Computed values

Sr₁₁PdTa₈O₃₂ (strontium palladium tantalum oxide) (space group P2, #3) by HSE -> net magnetic moment 0.00 μB per atom
In5P8S5 (space group C2) by optB86b-vdW -> net magnetic moment 0.00 μB per atom
TlAlAs₂ (thallium aluminum arsenide) (space group I4̄2d, #122) by r²SCAN -> net magnetic moment 0.00 μB per atom
NaLa₃GeSe₃ (space group I4₁32, #214) by r²SCAN -> net magnetic moment 0.00 μB per atom
Cs₂LiMgAsSe (space group C2/m, #12) by optB86b-vdW -> net magnetic moment 0.00 μB per atom
PbCdO₃·H₂O (space group Amm2, #38) by r²SCAN -> net magnetic moment 0.00 μB per atom
MgCN₂ (space group R3̄m, #166) by r2SCAN+rVV10 -> net magnetic moment 0.00 μB per atom
CsAgHg2Si2Te6 (space group P2/c) by r2SCAN+rVV10 -> net magnetic moment 0.00 μB per atom